Calculated properties

Compound & Symmetry & Functional & Result \\
\hline
Ta6Nb5Sb & Immm & r²SCAN & interband ε2 (0.5 eV) 141; interband ε2 (0.75 eV) 99; interband ε2 (1 eV) 64; interband ε2 (1.25 eV) 43; interband ε2 (1.5 eV) 25; interband ε2 (2 eV) 17 \\
Ba12InSi5 & Immm & r²SCAN & states at the Fermi level per eV per atom of its element (Ba 5d) 0.15; states at the Fermi level per eV per atom of its element (In 5s) 0.003; states at the Fermi level per eV per atom of its element (In 5p) 1.23; states at the Fermi level per eV per atom of its element (Si 3p) 0.15 \\